Calculated properties

crystal & system & method & remark & result \\
\hline
gaseous WF5(NHtBu) & name: (tert-butylamido)pentafluorotungsten & G0W0@ωB97X-D3(BJ)//ωB97X-D3(BJ) & not checked against measurements & ionization energy of occupied level 7, counted from the highest, degenerate levels grouped 14.0 eV; ionization energy of occupied level 8, counted from the highest, degenerate levels grouped 14.5 eV; ionization energy of occupied level 9, counted from the highest, degenerate levels grouped 14.5 eV; ionization energy of occupied level 10, counted from the highest, degenerate levels grouped 14.8 eV; ionization energy of occupied level 11, counted from the highest, degenerate levels grouped 15.0 eV; ionization energy of occupied level 12, counted from the highest, degenerate levels grouped 15.4 eV \\
gaseous CoCp(PMe3) & name: (cyclopentadienyl)(trimethylphosphine)cobalt & G0W0@ωB97X-D3(BJ)//ωB97X-D3(BJ) & not checked against measurements & ionization energy of occupied level 7, counted from the highest, degenerate levels grouped 7.9 eV; ionization energy of occupied level 8, counted from the highest, degenerate levels grouped 8.1 eV; ionization energy of occupied level 9, counted from the highest, degenerate levels grouped 8.9 eV; ionization energy of occupied level 10, counted from the highest, degenerate levels grouped 9.4 eV; ionization energy of occupied level 11, counted from the highest, degenerate levels grouped 10.0 eV; ionization energy of occupied level 12, counted from the highest, degenerate levels grouped 10.4 eV \\
gaseous RhH(PF3) & name: hydrido(trifluorophosphine)rhodium & G0W0@ωB97X-D3(BJ)//ωB97X-D3(BJ) & not checked against measurements & ionization energy of occupied level 7, counted from the highest, degenerate levels grouped 15.4 eV; ionization energy of occupied level 8, counted from the highest, degenerate levels grouped 15.9 eV; ionization energy of occupied level 9, counted from the highest, degenerate levels grouped 17.0 eV; ionization energy of occupied level 10, counted from the highest, degenerate levels grouped 18.3 eV; ionization energy of occupied level 11, counted from the highest, degenerate levels grouped 19.0 eV; ionization energy of occupied level 12, counted from the highest, degenerate levels grouped 22.2 eV \\
gaseous LaBr3 & name: lanthanum tribromide & G0W0@ωB97X-D3(BJ)//ωB97X-D3(BJ) & not checked against measurements & ionization energy of occupied level 7, counted from the highest, degenerate levels grouped 27.5 eV; ionization energy of occupied level 8, counted from the highest, degenerate levels grouped 27.5 eV \\
gaseous LaCl3 & name: lanthanum trichloride & G0W0@ωB97X-D3(BJ)//ωB97X-D3(BJ) & not checked against measurements & ionization energy of occupied level 7, counted from the highest, degenerate levels grouped 27.7 eV \\
gaseous RuO2F & name: fluorodioxoruthenium & G0W0@ωB97X-D3(BJ)//ωB97X-D3(BJ) & not checked against measurements & ionization energy of occupied level 7, counted from the highest, degenerate levels grouped 14.5 eV; ionization energy of occupied level 8, counted from the highest, degenerate levels grouped 14.6 eV; ionization energy of occupied level 9, counted from the highest, degenerate levels grouped 15.1 eV; ionization energy of occupied level 10, counted from the highest, degenerate levels grouped 15.8 eV; ionization energy of occupied level 11, counted from the highest, degenerate levels grouped 16.1 eV; ionization energy of occupied level 12, counted from the highest, degenerate levels grouped 16.2 eV \\
gaseous TeBr & name: tellurium monobromide & G0W0@ωB97X-D3(BJ)//ωB97X-D3(BJ) & not checked against measurements & ionization energy of occupied level 7, counted from the highest, degenerate levels grouped 12.6 eV; ionization energy of occupied level 8, counted from the highest, degenerate levels grouped 18.8 eV; ionization energy of occupied level 9, counted from the highest, degenerate levels grouped 19.7 eV; ionization energy of occupied level 10, counted from the highest, degenerate levels grouped 24.7 eV \\
gaseous MoF5 & name: molybdenum pentafluoride & G0W0@ωB97X-D3(BJ)//ωB97X-D3(BJ) & not checked against measurements & ionization energy of occupied level 7, counted from the highest, degenerate levels grouped 17.2 eV; ionization energy of occupied level 8, counted from the highest, degenerate levels grouped 17.5 eV; ionization energy of occupied level 9, counted from the highest, degenerate levels grouped 18.2 eV; ionization energy of occupied level 10, counted from the highest, degenerate levels grouped 18.2 eV; ionization energy of occupied level 11, counted from the highest, degenerate levels grouped 18.8 eV; ionization energy of occupied level 12, counted from the highest, degenerate levels grouped 35.9 eV \\
gaseous Sb(OEt)2 & name: diethoxoantimony & G0W0@ωB97X-D3(BJ)//ωB97X-D3(BJ) & not checked against measurements & ionization energy of occupied level 7, counted from the highest, degenerate levels grouped 11.2 eV; ionization energy of occupied level 8, counted from the highest, degenerate levels grouped 12.4 eV; ionization energy of occupied level 9, counted from the highest, degenerate levels grouped 12.7 eV; ionization energy of occupied level 10, counted from the highest, degenerate levels grouped 13.3 eV; ionization energy of occupied level 11, counted from the highest, degenerate levels grouped 13.9 eV; ionization energy of occupied level 12, counted from the highest, degenerate levels grouped 14.3 eV \\
gaseous ZrCl2(NH2) & name: amidodichlorozirconium & G0W0@ωB97X-D3(BJ)//ωB97X-D3(BJ) & not checked against measurements & ionization energy of occupied level 7, counted from the highest, degenerate levels grouped 13.9 eV; ionization energy of occupied level 8, counted from the highest, degenerate levels grouped 16.9 eV; ionization energy of occupied level 9, counted from the highest, degenerate levels grouped 24.3 eV; ionization energy of occupied level 10, counted from the highest, degenerate levels grouped 26.4 eV; ionization energy of occupied level 11, counted from the highest, degenerate levels grouped 37.3 eV; ionization energy of occupied level 12, counted from the highest, degenerate levels grouped 37.9 eV \\
gaseous AgCl(CNMe) & name: chloro(methyl isocyanide)silver & G0W0@ωB97X-D3(BJ)//ωB97X-D3(BJ) & not checked against measurements & ionization energy of occupied level 7, counted from the highest, degenerate levels grouped 16.0 eV; ionization energy of occupied level 8, counted from the highest, degenerate levels grouped 17.9 eV; ionization energy of occupied level 9, counted from the highest, degenerate levels grouped 19.9 eV; ionization energy of occupied level 10, counted from the highest, degenerate levels grouped 22.2 eV; ionization energy of occupied level 11, counted from the highest, degenerate levels grouped 26.4 eV; ionization energy of occupied level 12, counted from the highest, degenerate levels grouped 31.6 eV \\
gaseous GeF2Br2 & name: dibromodifluorogermane & G0W0@ωB97X-D3(BJ)//ωB97X-D3(BJ) & - & ionization energy of occupied level 7, counted from the highest, degenerate levels grouped 16.4 eV; ionization energy of occupied level 8, counted from the highest, degenerate levels grouped 17.0 eV; ionization energy of occupied level 9, counted from the highest, degenerate levels grouped 19.6 eV \\